Q: What does r2SCAN-D4//ωB97X-D3(BJ) give for the gas-phase dissociative ionization e⁻ + Te(OH)(OMe) → Te(OMe)⁺ + OH + 2 e⁻ (remark: not checked against measurements)?
A: The thermochemical threshold at 0 K is 11.01 eV.

Task: estimate the B2GP-PLYP-D3(BJ)//ωB97X-D3(BJ) result for the gas-phase dissociative ionization e⁻ + CrO2H(OiPr) → CrO2H⁺ (rearranged) + OiPr + 2 e⁻ (remark: not checked against measurements; the double hybrid and the other functionals disagree; spin-contaminated).
Answer: thermochemical threshold at 0 K 12.70 eV

Task: estimate the r2SCAN-D4//ωB97X-D3(BJ) result for dissociative electron attachment to gas-phase Ti(NH<sub>2</sub>)<sub>3</sub> producing Ti(NH<sub>2</sub>)<sub>2</sub>⁻ and NH<sub>2</sub> (remark: not checked against measurements).
Answer: thermochemical threshold at 0 K 3.74 eV

Task: estimate the CCSD(T)//ωB97X-D3(BJ) result for the gas-phase dissociative electron attachment e⁻ + Ta(NtBu)H3 → TaH3⁻ + NtBu (remark: not checked against measurements).
Answer: thermochemical threshold at 0 K 5.96 eV

Q: What does r2SCAN-D4//ωB97X-D3(BJ) give for the gas-phase dissociative electron attachment e⁻ + SnMe3(OSiH3) → SnMe3 + SiH3O⁻ (remark: not checked against measurements)?
A: The thermochemical threshold at 0 K is 1.08 eV.

Q: What does CCSD(T)//ωB97X-D3(BJ) give for dissociative electron attachment to gas-phase SiCl<sub>2</sub>(PH<sub>3</sub>) yielding Cl⁻ and SiCl(PH<sub>3</sub>) (remark: not checked against measurements)?
A: The thermochemical threshold at 0 K is 0.59 eV.

Task: estimate the r2SCAN-D4//ωB97X-D3(BJ) result for dissociative electron ionisation of an isolated ClF molecule (products: Cl, F⁺, 2 e⁻) (remark: not checked against measurements).
Answer: thermochemical threshold at 0 K 20.12 eV

Task: estimate the r2SCAN-D4//ωB97X-D3(BJ) result for the gas-phase dissociative ionization e⁻ + Mo(NtBu)2(OH) → Mo(NtBu)2⁺ + OH + 2 e⁻ (remark: not checked against measurements).
Answer: thermochemical threshold at 0 K 10.91 eV

Task: estimate the B2GP-PLYP-D3(BJ)//ωB97X-D3(BJ) result for the gas-phase dissociative ionization e⁻ + GeH2Ph → GeHPh⁺ + H + 2 e⁻ (remark: not checked against measurements).
Answer: thermochemical threshold at 0 K 10.15 eV

Task: estimate the r2SCAN-D4//ωB97X-D3(BJ) result for the gas-phase dissociative ionization e⁻ + GaMe(NCO) → Ga(NCO) + CH3⁺ + 2 e⁻ (remark: not checked against measurements).
Answer: thermochemical threshold at 0 K 11.09 eV

Task: estimate the CCSD(T)//ωB97X-D3(BJ) result for gas-phase CH<sub>2</sub>⁺ formation via e⁻ + CH<sub>2</sub>NH<sub>2</sub> → NH<sub>2</sub> + CH<sub>2</sub>⁺ + 2e⁻ (parent molecule: aminomethyl radical) (remark: not checked against measurements).
Answer: thermochemical threshold at 0 K 14.62 eV

Q: What does CCSD(T)//ωB97X-D3(BJ) give for electron-impact ion-pair formation from gas-phase WOF<sub>2</sub> giving WF<sub>2</sub>⁺ and O⁻ (remark: not checked against measurements)?
A: The thermochemical threshold at 0 K is 14.67 eV.

Q: What does r2SCAN-D4//ωB97X-D3(BJ) give for the gas-phase dissociative electron attachment e⁻ + SiF2(OEt) → SiF2⁻ + OEt (remark: not checked against measurements; a structure keeps a stray imaginary mode)?
A: The thermochemical threshold at 0 K is 2.46 eV.

Task: estimate the r2SCAN-D4//ωB97X-D3(BJ) result for the gas-phase reaction e + SeS → Se⁺ + S + 2e (remark: not checked against measurements).
Answer: thermochemical threshold at 0 K 13.92 eV

Q: What does PBE0-D3(BJ)//ωB97X-D3(BJ) give for the gas-phase dissociative ionization e⁻ + MoMe2 → MoMe + CH3⁺ + 2 e⁻ (remark: not checked against measurements)?
A: The thermochemical threshold at 0 K is 12.28 eV.

Task: estimate the B2GP-PLYP-D3(BJ)//ωB97X-D3(BJ) result for the gas-phase dissociative electron attachment e⁻ + SnF4(PMe3) → SnF4⁻ + PMe3 (remark: not checked against measurements).
Answer: thermochemical threshold at 0 K -0.96 eV